Q: What does HSE06 hybrid DFT give for Sr2CaSnTeSe3 in Pm, monoclinic (remark: doubtful: it includes the strain energy of another functional's geometry)?
A: The energy of mixing ΔE_mix (reference states: Sr2CaSnTe4 and Sr2CaSnSe4, both in space group P2/m) is 21.22 meV/atom.

Task: estimate the rSCAN result for Sr2CaSnTe3Se in Pm (remark: doubtful: it includes the strain energy of another functional's geometry).
Answer: energy of mixing ΔE_mix (reference states: Sr2CaSnTe4 and Sr2CaSnSe4, both in space group P2/m) 12.02 meV/atom